DFT results

| formula | symmetry | case | theory | remark | magnetic moment [μB/atom] |
|---|---|---|---|---|---|
| CoFe | Cmmm | (010) slab, 8.1 Å film | PBE | - | 2.25 |
| hcp Co | - | (0001) slab, 4.0 Å film | LDA | - | 1.72 |
| fcc Ni | - | (001) slab, 8.7 Å film | PW91 | - | 0.65 |
| HfVN<sub>2</sub> | P-6m2 | (11-20) slab, 8.9 Å film | PBEsol | - | 0.17 |
| NiCu | P-6m2 | (11-20) surface, 6.2 Å film | optB88-vdW | doubtful | 0.18 |
| VPt<sub>3</sub> | Pm-3m | (111) slab, 4.5 Å film | PBE | - | 0.04 |
| ordered FeGe<sub>0.5</sub>Si<sub>0.5</sub> | P2<sub>1</sub> | (100) slab, 4.6 Å film | r2SCAN | - | 1.14 |
| Cu2Sb-type MnAlGe | P4/nmm | (001) slab, 11.7 Å film | PW91 | - | 0.71 |
| NiFe | - | (101)-cut slab, about 8 Å thick | WC | - | 1.70 |
| Fe<sub>3</sub>Sn | P6<sub>3</sub>/mmc | (0001) slab, 4.3 Å film | PBE | - | 1.82 |
| MnZn | Pm-3m | (110) slab, 10.4 Å film | PBEsol | - | 1.56 |
| CoCu<sub>3</sub> | Pm-3m | - | PBEsol | - | 0.30 |
| Heusler Ni<sub>2</sub>MnIn | - | (110) slab, 8.6 Å film | PW91 | - | 1.12 |
| Sr<sub>2</sub>FeO<sub>3</sub>Cl | P4/nmm | - | r2SCAN | not the ground state | 0.68 |
| HfVS<sub>4</sub> | C2/m | nanosheet, 2 layers | r²SCAN+D3(BJ) | - | 0.17 |
| VSnS2Se2 | C2/m | sheet, 2 layers | PBE+D3(BJ) | - | 0.15 |